First-principles data

ωB97M-V//r²SCAN+rVV10 run on amine-functionalized monoclinic HfO2(001) bearing 3.8 bridging NH2 and 3.8 bridging OH groups per square nanometer, HfCl4 adsorbed on a full inhibitor layer of aniline (bound by aniline + NH2* → C6H6N* + NH3; 3.8 per nm²), less one molecule per cell,, 1.06 nm² cell (remark: not checked against measurements; the slab has a lower form) finished: adsorption energy for molecular (undissociated) adsorption, negative if favorable = -2.37 eV
r²SCAN+rVV10 run on amorphous WO3 surface bearing 4.1 OH groups per square nanometer, a model of the native oxide on W metal, tricarbonyl(trimethylenemethane)ruthenium adsorbed on a full inhibitor layer of 3-hexyne (bound by hexyne + H* → C6H11*; 2.7 per nm²), 1.46 nm² cell (remark: not checked against measurements; one patch of a glass that a learned potential made) finished: adsorption energy for molecular (undissociated) adsorption, negative if favorable = -0.69 eV
optB88-vdW//r²SCAN+rVV10 run on clean copper (111) surface, RuO4 adsorbed on a full inhibitor layer of 1-octanethiol (bound by OctSH → C8H17S* + ½ H2; 6.1 per nm²), 1.48 nm² cell (remark: not checked against measurements) finished: adsorption energy for molecular (undissociated) adsorption, negative if favorable = -0.78 eV
optB88-vdW//r²SCAN+rVV10 run on clean tungsten (110) surface, Mo(CO)6 adsorbed on a full inhibitor layer of aniline (bound by aniline → C6H6N* + ½ H2; 2.7 per nm²), less one molecule per cell,, 1.48 nm² cell (remark: not checked against measurements) finished: adsorption energy for molecular (undissociated) adsorption, negative if favorable = -0.66 eV
rev-vdW-DF2//r²SCAN+rVV10 run on amorphous Al2O3 with 7.2 F per nm², bis(ethylcyclopentadienyl)ruthenium adsorbed, 1.11 nm² cell (remark: not checked against measurements; one patch of a glass that a learned potential made; the slab has a lower form) finished: adsorption energy for molecular (undissociated) adsorption, negative if favorable = -1.14 eV
optB88-vdW//r²SCAN+rVV10 run on TiN (100), bare, (ethylcyclopentadienyl)(pyrrolyl)ruthenium adsorbed on a full inhibitor layer of bis(dimethylamino)dimethylsilane (bound by SiMe2(NMe2)2 → SiC4H12N* + C2H6N*; 1.1 per nm²), less one molecule per cell,, 1.78 nm² cell (remark: not checked against measurements) finished: adsorption energy for molecular (undissociated) adsorption, negative if favorable = -2.69 eV
rev-vdW-DF2//r²SCAN+rVV10 run on amorphous SiO2 with 4.1 OH/nm², RuO4 adsorbed on a full inhibitor layer of (dimethylamino)dimethyl(octyl)silane (bound by SiMe2(nOct)(NMe2) + H* → SiC10H23* + C2H7N; 2.8 per nm²), 1.45 nm² cell (remark: not checked against measurements; one patch of a glass that a learned potential made; the slab has a lower form) finished: adsorption energy for molecular (undissociated) adsorption, negative if favorable = -0.48 eV
rev-vdW-DF2//r²SCAN+rVV10 run on clean ruthenium (0001) surface, tricarbonyl(trimethylenemethane)ruthenium adsorbed on a full inhibitor layer of 1,3-diisopropylimidazol-2-ylidene (bound by IiPr → C9H15N2* + ½ H2; 1.9 per nm²), less one molecule per cell,, 1.57 nm² cell (remark: not checked against measurements) finished: adsorption energy for molecular (undissociated) adsorption, negative if favorable = -3.35 eV
rev-vdW-DF2//r²SCAN+rVV10 run on amorphous MoO3 with 4.1 OH/nm² (model of the native oxide on Mo), H2 adsorbed on a full inhibitor layer of 3-hexyne (bound by hexyne + H* → C6H11*; 2.7 per nm²), 1.46 nm² cell (remark: r2SCAN+rVV10 missed its lab check on layers' densities and losses; one patch of a glass that a learned potential made) finished: adsorption energy for molecular (undissociated) adsorption, negative if favorable = -0.09 eV